{"formula": "GeCrTe3", "sg": "R-3", "case": "neutral Cr interstitial, 30-atom cell", "xc": "rev-vdW-DF2", "remark": "doubtful: the moment doesn't fit the electron count, so bands are partly filled on this k-mesh", "total magnetic moment per cell [μB]": 20.21, "largest atomic spin magnetic moment [μB]": 3.154}